Pt4ZrScSi2 (space group Amm2)
functional: r²SCAN
remark: metallic, and in good metals electrons carry most of the heat
ratio of bulk to shear moduli (K/G): 2.35
longitudinal acoustic velocity: 5.02 km/s
transverse speed of sound: 2.62 km/s
average speed of sound: 2.93 km/s
Debye characteristic temperature: 346 K
κph,min: 0.90 W m-1 K-1

InIr2Ba2 (space group Immm)
functional: r²SCAN
first-neighbor distance r(Ir–Ir): 2.52 angstrom
NN Ir–In separation: 2.80 angstrom
NN Ba–Ir separation: 3.26 angstrom